DFT results

ScTaPd2Sn2 (space group R3m)
functional: MACE-MPA-0 (machine-learned potential)
remark: without LO-TO splitting
top zone-centre optical mode: 197 cm^-1

InTe, sheet
functional: DFT (PBEsol)
ionization potential (IP): 5.46 eV